Computed values

[B3LYP-D4/C-PCM] second intermediate in the aqueous cleavage of the Si-O bond of Si(OSi(OH)3)F2-OSi(OH)3 (a cluster model of SiO2) by HF2⁻, 3 further explicit waters, etchant at 1 mol/L, associative path; at this point: adduct: Si-O bond distance (bond to the leaving group) = 1.817 Å
[B3LYP-D4/C-PCM] intermediate in the aqueous cleavage of the Si-O bond of Si(CH3)(OH)2-OSiH3 (a cluster model of a low-k organosilicate) by HF, 6 further explicit waters, etchant at 1 mol/L, associative path; at this point: adduct: Si-O bond distance (bond to the leaving group) = 1.733 Å, new Si–F bond length = 1.864 Å, angle of the new bond relative to the bond to the leaving group = 172 deg
[B3LYP-D4/C-PCM] third transition state for neutral hydrolysis of the Si-O bond of Si(OSiH₃)(OH)₂-OSiH₃, a cluster model of SiO₂, in pure water, 2 further explicit waters, in pure water, associative path; at this point: Si-O breaks and 2 H transfers: Si-O bond distance (bond to the leaving group) = 1.802 Å, magnitude of the imaginary frequency ν‡ = 578 cm^-1
[B3LYP-D4/C-PCM] second transition state for Si–O bond cleavage in Si(OH)₃-OSiH₃ (SiO₂ cluster model) by H₃PO₄ in aqueous solution, 2 further explicit waters, etchant at 1 mol/L, associative path; at this point: H transfer: Si-O bond distance (bond to the leaving group) = 1.842 Å, magnitude of the imaginary frequency ν‡ = 570 cm^-1
[ωB97X-D3(BJ)] transition state of the gas-phase ligand exchange Rh(hfac)(CO)2 + SiH(CH3)3 → RhH(CO)2 + Si(CH3)3(OC(CF3)(CHC(CF3)(O))), singlet path; hfac: hexafluoroacetylacetonate: forming Si–O bond length = 2.12 Å, Mayer bond order of the forming Si-O bond = 0.40
[B3LYP-D4/C-PCM] intermediate (INT) along the aqueous-phase pathway for Si–O bond breaking by the H₂PO₄⁻ anion in the Si(OSiH₃)(OH)F-OSiH₃ cluster model of SiO₂, 3 further explicit waters, etchant at 1 mol/L, associative path; at this point: adduct: Si-O bond distance (bond to the leaving group) = 1.660 Å
[B3LYP-D4/C-PCM] the fifth transition state in the aqueous cleavage of the Si-O bond of SiF3-OSi(OH)3 (a cluster model of SiO2) by F⁻, 4 further explicit waters, etchant at 1 mol/L, associative path; at this point: Si-O breaks: Si-O bond distance (bond to the leaving group) = 2.529 Å, magnitude of the imaginary frequency ν‡ = 38 cm^-1
[B3LYP-D4/C-PCM] third transition state in the aqueous cleavage of the Si-O bond of Si(OH)3-OHf(OH)3 (a cluster model of a silicate of Hf) by F⁻, 3 further explicit waters, etchant at 1 mol/L, associative path; at this point: Si-O breaks: Si-O bond distance (bond to the leaving group) = 2.235 Å, magnitude of the imaginary frequency ν‡ = 170 cm^-1
[B3LYP-D4/C-PCM] first intermediate in the cleavage of the Si–O bond of the SiO₂ cluster model Si(OH)F₂-OSiH₃ by HF in aqueous solution, 2 further explicit waters, etchant at 1 mol/L, associative path; at this point: adduct: Si-O bond distance (bond to the leaving group) = 1.650 Å
[B3LYP-D4/C-PCM] the second transition state in the aqueous cleavage of the Si-O bond of Si(CH3)(OH)2-OH (a cluster model of a low-k organosilicate) by OH⁻, 3 further explicit waters, etchant at 1 mol/L, associative path; at this point: Si-O breaks: Si-O bond distance (bond to the leaving group) = 2.386 Å, magnitude of the imaginary frequency ν‡ = 168 cm^-1
[B3LYP-D4/C-PCM] the third transition state in the aqueous cleavage of the Si-O bond of Si(NH2)2(OH)-OSiH3 (a cluster model of silicon oxynitride) by HO2⁻ (keeping its O-O bond), 3 further explicit waters, etchant at 1 mol/L, associative path; at this point: Si-O forms: Si-O bond distance (bond to the leaving group) = 1.707 Å, magnitude of the imaginary frequency ν‡ = 126 cm^-1, forming Si–O bond distance = 2.559 Å, forming bond–leaving group bond angle = 171 deg
[B3LYP-D4/C-PCM] TS-4 in the aqueous OH⁻ etching of SiO₂, modelled as Si-O bond cleavage in the Si(OSiH₃)F₂-OSiH₃ cluster, 6 further explicit waters, etchant at 1 mol/L, associative path; at this point: H transfer: Si-O bond distance (bond to the leaving group) = 1.767 Å, magnitude of the imaginary frequency ν‡ = 379 cm^-1
[B3LYP-D4/C-PCM] TS3 structure on the Si–O cleavage pathway of SiF₃-OSiH₃ (a molecular model of SiO₂) reacting with H₃PO₄ in water, 6 further explicit waters, etchant at 1 mol/L, associative path; at this point: 3 H transfers: Si-O bond distance (bond to the leaving group) = 1.835 Å, magnitude of the imaginary frequency ν‡ = 672 cm^-1
[B3LYP-D4/C-PCM] first saddle point along the Si–O bond-breaking path for Si(OH)₃-OSi(OSiH₃)₃ (SiO₂ cluster model) + H2O in the aqueous phase, 3 further explicit waters, in pure water, associative path; at this point: Si-O forms: Si-O bond distance (bond to the leaving group) = 1.686 Å, magnitude of the imaginary frequency ν‡ = 107 cm^-1, forming Si–O bond distance = 2.287 Å, forming bond–leaving group bond angle = 176 deg